| Crystal | Case | Theory | Remark | Result |
|---|---|---|---|---|
| a-InGaZnO (In:Ga:Zn = 1:3:2) | Ga atom (bonded to 4 O; 3.75 Å from the defect) at interstitial H (charge -1; as a hydroxyl; nearest metals Zn at 2.4 Å, In at 2.7 Å, In at 2.8 Å, Ga at 2.8 Å and Ga at 3.0 Å) | LAK on r2SCAN geometries | such values missed their lab check; a learned potential made the glass; it may ionize in a larger cell; metals trap two of the electrons, and in HSE06 such forms are almost never as stable as charge +1 | ⁷¹Ga quadrupolar coupling constant C_Q 20.3 MHz |
| am-Ga2O3 | Ga atom (bonded to 5 O; 3.92 Å from the defect) at interstitial H (charge -1; as H on metal; nearest metals Ga at 1.5 Å, Ga at 2.7 Å, Ga at 2.9 Å, Ga at 3.1 Å and Ga at 3.4 Å) | DFT-r2SCAN | such values missed their lab check; a learned potential made the glass; usually not the lowest form at this charge | ⁷¹Ga quadrupolar coupling constant C_Q -10.2 MHz; ηQ 0.44 |
| amorphous InGaZnO4 generated with a cooling rate of 270 K/ps | Ga atom (bonded to 4 O; 3.42 Å from the defect) at interstitial H (charge +1; as a hydroxyl; nearest metals Zn at 2.6 Å, In at 2.6 Å, In at 2.7 Å, Ga at 3.4 Å and Ga at 3.4 Å) | LAK on r2SCAN geometries | such values missed their lab check; a learned potential made the glass | ⁷¹Ga quadrupolar coupling constant C_Q -19.7 MHz |
| a-InGaZnO (In:Ga:Zn = 2:1:1) | Ga atom (bonded to 4 O; 3.23 Å from the defect) at interstitial H (charge -1; as a hydroxyl; nearest metals Zn at 2.4 Å, Zn at 2.5 Å, In at 2.6 Å, In at 2.8 Å and In at 3.0 Å) | LAK on r2SCAN geometries | such values missed their lab check; a learned potential made the glass; metals trap two of the electrons, and in HSE06 such forms are almost never as stable as charge +1 | ⁷¹Ga quadrupolar coupling constant C_Q 18.3 MHz |
| a-InGaZnO (In:Ga:Zn = 3:1:2) | Ga atom (bonded to 5 O; 3.77 Å from the defect) at interstitial H (charge +1; as a hydroxyl; nearest metals Ga at 2.7 Å, In at 2.8 Å, In at 2.8 Å, In at 2.8 Å and Zn at 2.9 Å) | LAK on r2SCAN geometries | such values missed their lab check; a learned potential made the glass; includes a lasting rearrangement of the glass; the sign means little, as η is near 1 | ⁷¹Ga quadrupolar coupling constant C_Q 16.8 MHz |